DFT results

crystal, symmetry, system, functional, remark, result
amorphous InZnO_x (In/Zn = 1/1), -, "Zn atom (bonded to 4 O; 3.35 Å from the defect) at an O vacancy holding one H (charge -1; as H on metal; the missing O was bonded to 1 In and 2 Zn; nearest metals Zn at 1.7 Å, Zn at 1.9 Å, In at 2.1 Å, Zn at 3.3 Å and Zn at 3.5 Å)", HSE06 on r2SCAN geometries, "such values missed their lab check; a learned potential made the glass; it may ionize in a larger cell; metals trap two of the electrons, and in HSE06 such forms are almost never as stable as charge +1", ⁶⁷Zn NQCC (C_Q) 26.5 MHz
non-crystalline In–Ga–Zn oxide with [In]:[Ga]:[Zn] = 1:1:4, -, "O atom (of a hydroxyl; neighbours Ga at 1.87 Å (which has 4 O), Ga at 1.94 Å (5 O); H at 0.990 Å; 0.99 Å from the defect) at interstitial H (charge +1; as a hydroxyl; nearest metals Zn at 2.3 Å, Ga at 2.4 Å, Zn at 2.5 Å, Ga at 2.6 Å and Zn at 3.1 Å)", LAK with a full core hole on r2SCAN geometries, such values missed their lab check; a learned potential made the glass; includes a lasting rearrangement of the glass, O K-edge absorption onset shift relative to the same atom without the defect 1.77 eV; O K-edge XAS spectral centroid relative to that of the same atom in the absence of the defect 0.92 eV
tetragonal TaP, "I41md, no. 109", "freestanding 1.14-nm-thick (001)-oriented thin film, 8 atomic layers thick, inequivalent surfaces, Ta-terminated top covered by an ordered fluorine overlayer at 9 atoms nm⁻²", PBEsol + non-self-consistent spin-orbit coupling on rescaled r2SCAN geometries, -, Fermi-level DOS normalized per conductor atom 0.376 states/(eV atom)
diffusion of Zr along the fcc Rh Σ5 (210)[001] symmetric tilt GB, -, -, RPBE, the same calculation in r2SCAN missed its lab check, "excess energy of Zr on a substitutional site over the most favorable Zr configuration there 0.00 eV; energy of substitutional Zr paired with an Rh-site vacancy, relative to the lowest-energy Zr state there 0.19 eV; energy of interstitial or interstitialcy Zr above the most favourable Zr configuration there 0.91 eV"
"bare CoSi2(111), ending in a Si-Co-Si trilayer", -, "O atom (bonded to H and C, and to Si of the surface) of intact adsorbed tBuOH, coverage 0.91 per nm²", RPBE ΔSCF on r2SCAN+rVV10 geometries, not checked against measurements, "core-level O 1s binding-energy shift (relative to O bonded to H and C in gaseous tBuOH, after adding the adsorbate-free surface's work function) 0.24 eV"
adsorbate-free Cu(100), -, "C atom (bonded to 3 H and C; one of 2 alike) of intact adsorbed Ru(EtCp)2, surface coverage 0.99 nm⁻²", r2SCAN on r2SCAN+rVV10 geometries, "partly dissociated, with a bond stretched by over 18%", "net Bader charge of the carbon atom in the ground state 0.03 e; Bader charge on C in the core-hole state, including the charge of the hole -1.09 e; Bader electron gain ΔN of the adsorbate in response to core ionization (overestimates the transferred charge) 0.63; difference between the highest and lowest initial-state C 1s shifts of like atoms 0.12 eV"
amorphous GaZnO_x (Ga/Zn = 1/5), -, "Zn atom (bonded to 4 O; 2.77 Å from the defect) at an O vacancy (charge 0; the missing O was bonded to 1 Ga and 2 Zn; nearest metals Zn at 1.6 Å, Zn at 1.6 Å, Ga at 2.4 Å, Zn at 2.7 Å and Zn at 2.8 Å)", HSE06 on r2SCAN geometries, such values missed their lab check; a learned potential made the glass, ⁶⁷Zn NQCC (C_Q) 20.4 MHz
baddeleyite (ZrO2), -, "titanium–vacancy defect pair (Ti_Zr–V_O), charge 0, spin 1, on the O site with 3 Zr at a mean 2.09 Å, about C1 symmetry, nucleus: O with 4 Zr at 2.13 to 2.31 Å, 6.09 Å from the atom with the most spin", hybrid DFT (HSE06), -, ¹⁷O principal hyperfine coupling constant (smallest in magnitude) -5.00 MHz; principal component of A(¹⁷O) with the second-largest magnitude -5.01 MHz; ¹⁷O HFC principal value Aii (greatest in magnitude) -6.71 MHz; core-polarisation term of the isotropic ¹⁷O HFCC 0.32 MHz
"isolated H adatom on the clean (010) surface of NiSi (space group Pnma, shortest axis b)", -, -, transition-state theory on r2SCAN+rVV10, "this method missed its lab check on barriers; probably depends on the cell's size; the thin slab distorts; the surface is metastable, as it has a lower form", "surface-diffusion hop rate per path, second-lowest-barrier direction, 25 °C 17 s⁻¹; surface-diffusion hop rate per path, second-lowest-barrier direction, 100 °C 4200 s⁻¹; surface-diffusion hop rate per path, second-lowest-barrier direction, 250 °C 2.3e+06 s⁻¹; surface-diffusion hop rate per path, second-lowest-barrier direction, 400 °C 7.6e+07 s⁻¹"
"hydroxylated anatase TiO2(001), with 4.7 terminal OH per nm²", -, "reaction O-Ti(C5Me5)(OMe)2* + H2O → O-Ti(C5Me5)(OH)(OMe)* + MeOH (co-reactant's ligand exchange; following O-H* + Ti(C5Me5)(OMe)3 → O-Ti(C5Me5)(OMe)2* + MeOH; the grafted Ti is bonded to one O of the surface), 1.28 nm² cell", rev-vdW-DF2//r2SCAN+rVV10, r2SCAN+rVV10 missed its lab check on barriers, "activation energy from the adsorbed state 0.88 eV; transition-state energy relative to the separated reactants 0.15 eV; ΔE‡_rev (adsorbed products) 0.21 eV; ΔE‡_overall, largest rise from any state to a subsequent one, desorption step included 0.88 eV"
"AlN(10-10) with F on all top-layer Al sites and H on all top-layer N sites, one atom per site", -, "recoil ejection of F from the surface, F recoil perpendicular to and away from the surface, outermost site, 1 F–Al surface bond, cell area 0.93 nm², 0 K", HSE06 on r2SCAN geometries, not checked against measurements, unrelaxed removal energy of neutral F (all atoms fixed) 6.95 eV
amorphous TeO2, -, "reaction Te-O + NH3 → Te-NH2 + H-O of one molecule with one Te-O bond, at one 1.99 Å bond picked as typical, with the attacked Te bonded to 4 O, and the leaving O to 2 Te at an angle of 123° to the bond, before the molecule comes", r2SCAN+rVV10, a learned potential made the glass, Bader effective charge of the Te being attacked 2.26 e; partial charge (Bader) on the leaving O -1.19 e
"(In + P)-doped rutile TiO2 (16-f.u. cell, Ti sites substituted with 1 In and 1 P)", -, "lowest-energy configuration found, relaxed to zero stress, space group Cm, parent rutile axes with a ≤ b", DFT (PBEsol), "the same calculation in r2SCAN+rVV10 missed its lab check; the cell is polar, so this may be a frozen ferroelectric's response; undoped rutile TiO2 comes out much too soft", frequency of the a-polarised soft phonon 67 1/cm; soft-mode frequency along the b axis 67 1/cm; c-axis soft-mode frequency 89 1/cm; relative weight of the soft mode in the phonon part of the permittivity (E ∥ a) 0.18; Δε_soft/ε_ion along b 0.18; soft-mode share of the c-axis lattice permittivity 0.14
wurtzite Al0.75Sc0.25N with Hf on 6.25% of the cation sites and compensating vacancies on 2.08% of the cation sites, -, "(0001) film at -2% biaxial strain, one quasi-random Al32Sc12Hf3N48 cell, lowest unconstrained path found for polarization reversal in 48 formula units", DFT-LDA, not checked against measurements, energy barrier for polarization reversal 70.4 meV per formula unit
non-crystalline In–Ga–Zn oxide with [In]:[Ga]:[Zn] = 10:1:1, -, "Zn atom (bonded to 4 O; 3.83 Å from the defect) at interstitial H (charge -1; as H on metal; nearest metals In at 1.9 Å, In at 2.0 Å, Zn at 2.5 Å, In at 3.0 Å and In at 3.6 Å)", LAK on r2SCAN geometries, such values missed their lab check; a learned potential made the glass; usually not the lowest form at this charge, ⁶⁷Zn NQCC (C_Q) 20.1 MHz
diamond-cubic Ge, Fd-3m, "In on Ge's site next to S on Ge's site, at the measured lattice, charge 0, spin 1/2, about C3v symmetry, nucleus: In with 3 Ge at 2.56 Å and 1 S at 2.65 Å, part of the defect, 4.03 Å from the atom with the most spin", DD-PBE0 on HSE06 geometries, "the cell is far too small for this state; sensitive to the k-mesh; rough, as it's sensitive to the k-mesh; the isotropic part lacks core polarization", "¹¹⁵In isotropic hyperfine constant 40.9 MHz; axial component of the ¹¹⁵In hyperfine tensor, (A∥ − a_iso)/2 1.71 MHz"
monoclinic InGaZnO4, "P2/m, no. 10", "tungsten–zinc defect pair (W_In–Zn_Ga), Ga and Zn ordered in rows, charge 0, spin 1, on the In site with 6 O at a mean 2.19 Å, about Cs symmetry, nucleus: Zn with 4 O at 1.93 to 2.05 Å, 3.56 Å from the atom with the most spin, mean of 2 alike", DD-PBE0 on HSE06 geometries, sensitive to the k-mesh, ⁶⁷Zn electric quadrupole coupling e²qQ/h 11.6 MHz; spin density integrated over the atom's Voronoi cell 0.002 electrons
non-crystalline In–Ga–Zn oxide with [In]:[Ga]:[Zn] = 1:1:2, -, "O atom (of a hydroxyl; neighbours Zn at 1.96 Å (which has 4 O), Zn at 2.00 Å (5 O), In at 2.29 Å (6 O); H at 1.020 Å; 1.02 Å from the defect) at interstitial H (charge +1; as a hydroxyl; nearest metals Zn at 2.4 Å, Zn at 2.4 Å, Zn at 2.5 Å, In at 2.7 Å and Zn at 2.8 Å)", LAK ΔSCF on r2SCAN geometries, "a learned potential made the glass; includes a lasting rearrangement of the glass; without the cell's charged background, about 0.2 eV higher per unit of positive charge", O 1s XPS binding energy shift vs. the mean over O atoms in the defect-free film 0.88 eV
V_O in amorphous In-Nb-O (In:Nb = 5:1 at. ratio), -, site-averaged value, HSE06 + transition-state theory with r2SCAN prefactors, a learned potential made the glass; not checked against measurements; only 5 of 12 sites gave a value; in r2SCAN it would probably ionise first at most sites; a larger cell would probably lower r2SCAN's barrier at most sites, "log10 of the vacancy hop rate (s⁻¹), lowest-barrier hop, charge state 0, 100 °C -7.3; log10 of the vacancy hop rate (s⁻¹), lowest-barrier hop, charge state 0, 250 °C -1.4; log10 of the vacancy hop rate (s⁻¹), lowest-barrier hop, charge state 0, 400 °C 2.0"
[Ge(C2H4NO2)2(OH)4]²⁻ in aqueous solution, -, "octahedral, singlet, ligand bound by 2 amine N; ligand, in any protonation state: glycinate", B3LYP-D4/C-PCM with 12 explicit outer waters, -, "mean Ge–N_amine distance 2.104 Å; mean bond length ⟨Ge–OH⟩ 1.885 Å; hydrogen-bond number NHB (donor: solute, acceptor: outer waters) 2; H-bond count with outer waters (solute as acceptor) 10"
bare Co(0001), -, "surface Co atom (bonded to 9 Co, and to C of the adsorbate; 0.1 Å above the adsorbate-free surface's top heavy atom; one of 3 alike) beside reacted SiMe3(NHSiMe3) (split into C5H16NSi2 (on Co) and CH3 (on Co)), coverage 0.68 per nm²", RPBE ΔSCF on r2SCAN+rVV10 geometries, "its lab check passed, but had no case like this; other products may be lower; about the mean of a spin-split line", Co 2p3/2 chemical shift referenced to the substrate's own Co 2p3/2 line -0.13 eV
Zr substituting for W in amorphous W50Si20N30, -, "sample mean, one value per site", DFT (r2SCAN), not checked against measurements; a learned potential made the glass; some hops end in hardly any well; some hops differ from the host atom's; sites were chosen for an easy hop of the host's atom, "Ea(vacancy hop) − Ea(W self-hop), from barrier difference minus vacancy binding -1.41 eV"
amorphous In-Zn oxide (In:Zn = 5:1), -, "O atom (bonded to 4 In; 1.95 Å from the defect) at interstitial H (charge +1; as a hydroxyl; nearest metals In at 2.6 Å, In at 2.8 Å, In at 2.9 Å, In at 2.9 Å and In at 3.1 Å)", DFT (r2SCAN), such values missed their lab check; a learned potential made the glass, C_Q (e²qQ/h) of ¹⁷O 1.80 MHz; asymmetry parameter η of the electric field gradient tensor 0.23
"the aqueous conversion of [Sc(C2O4)(OH)(H2O)4] (pentagonal bipyramidal, singlet, ligand bound by 2 carboxyl O) to [Sc(C2O4)(OH)(H2O)3] (octahedral, singlet, ligand bound by 2 carboxyl O)", -, "balanced by liquid water; ligand, in any protonation state: oxalate", PBE0-D3(BJ)/SMD//B3LYP-D4 with no outer waters, not checked against measurements, ΔG°(25 °C) -10.7 kJ mol⁻¹